First-principles data

compound  symmetry  case  method  remark  result
hydroxylated α-cristobalite SiO2(101) (single silanols, 4.9 OH/nm²)  -  O atom (in C2H5OSb; bonded to C and Sb) of the adsorbed product of the step O-Sb(OEt)2* + H → O-Sb(OEt)* + EtOH (earlier: Sb(OEt)3 binds at O-H and loses OEt as EtOH), coverage 0.61 per nm²  r2SCAN+rVV10  the product may have lower forms  internuclear distance of the oxygen-carbon bond 1.43 Å; internuclear distance of the oxygen-antimony bond 1.96 Å; vertical position with respect to the top non-H surface atom prior to adsorption 2.3 Å
(001)-oriented monoclinic ZrO2 after surface hydroxylation (7.5 × 10¹⁴ OH/cm² in bridging sites)  -  O atom (in C9H21O3Ti; bonded to C and Ti, and to Zr of the surface) of the adsorbed product of the step O-H* + Ti(OiPr)4 → O-Ti(OiPr)3* + iPrOH, coverage 0.93 per nm²  r2SCAN+rVV10  the product may have lower forms  internuclear distance of the oxygen-carbon bond 1.44 Å; internuclear distance of the oxygen-titanium bond 1.94 Å; O(adsorbate)-Zr(surface) bond distance 2.28 Å; vertical position with respect to the top non-H surface atom prior to adsorption 0.9 Å
a-InGaZnO4 (6.9 OH/nm²)  -  O atom (in C3H7AlO; bonded to C and Al, and to Ga of the surface) of the adsorbed product of the step O-H* + O-AlMe(OiPr)* → (O)2Al(OiPr)* + CH4 (earlier: AlMe2(OiPr) monomer binds at O-H and loses Me as CH4), coverage 0.86 per nm²  r2SCAN+rVV10  one small patch, and a learned potential made the glass; the surface is metastable, as it has a lower form; the product may have lower forms  internuclear distance of the oxygen-carbon bond 1.45 Å; internuclear distance of the oxygen-aluminum bond 1.81 Å; O(adsorbate)-Ga(surface) bond distance 2.00 Å; vertical position with respect to the top non-H surface atom prior to adsorption 0.6 Å
(010)-oriented β-Ga2O3 with a hydroxylated surface (terminal OH: 5.8 × 10¹⁴ cm⁻², bridging OH: 5.8 × 10¹⁴ cm⁻²)  -  O atom (in C4H10GaO; bonded to C and Ga, and to Ga of the surface; accepting an H bond from O) of the adsorbed product of the step O-GaEt2* + N2O → O-GaEt(OEt)* + N2 (earlier: GaEt3 binds at O-H and loses Et as C2H6), coverage 0.73 per nm²  r2SCAN+rVV10  the product may have lower forms  internuclear distance of the oxygen-carbon bond 1.45 Å; internuclear distance of the oxygen-gallium bond 1.90 Å; O(adsorbate)-Ga(surface) bond distance 2.14 Å; acceptor···H separation in the H bond accepted from O–H 1.85 Å; vertical position with respect to the top non-H surface atom prior to adsorption -0.3 Å
amorphous HfO2 bearing 6.7 fluorine atoms per square nanometer  -  O atom (bonded to C) of intact adsorbed CO, coverage 0.84 per nm²  r2SCAN+rVV10  one small patch, and a learned potential made the glass; the surface is metastable, as it has a lower form  internuclear distance of the oxygen-carbon bond 1.12 Å; vertical position with respect to the top non-H surface atom prior to adsorption 0.9 Å
hydroxylated wurtzite ZnO(0001), with 5.6 bridging OH per nm²  -  O atom (bonded to C, and to Zn of the surface; accepting an H bond from O) of intact adsorbed HCOOH, coverage 0.92 per nm²  r2SCAN+rVV10  the slab has an unscreened polarization field; at best metastable, as a reacted form is lower; a bond of the surface opens  internuclear distance of the oxygen-carbon bond 1.29 Å; O(adsorbate)-Zn(surface) bond distance 1.98 Å; acceptor···H separation in the H bond accepted from O–H 2.06 Å; vertical position with respect to the top non-H surface atom prior to adsorption 0.6 Å
4H-SiC  P63mc  Al on Si's site next to interstitial O, 4H polytype, charge 0, Cs symmetry  HSE06 at r2SCAN's lattice  -  O–C bond length at the defect 1.364 Å
p(2×2) asymmetric-dimer phase of clean Si0.5Ge0.5(100)  -  O atom (in CO; bonded to C) of reacted Mo(CO)6 (split into C5MoO5 (on Ge and Si) and CO (on Si)), coverage 0.82 per nm²  r2SCAN+rVV10  one random arrangement of the alloy; other products may be lower  internuclear distance of the oxygen-carbon bond 1.14 Å; vertical position with respect to the top non-H surface atom prior to adsorption 1.7 Å
bare Ru(0001)  -  O atom (bonded to C) of intact adsorbed COS, coverage 0.99 per nm²  r2SCAN+rVV10  at best metastable, as a reacted form is lower  internuclear distance of the oxygen-carbon bond 1.15 Å; vertical position with respect to the top non-H surface atom prior to adsorption 3.4 Å
cubic diamond (carbon)  -  pair made of substitutional Al and substitutional O, charge -2, C1 symmetry  HSE06 at r2SCAN's lattice  -  O–C bond length at the defect 1.284 Å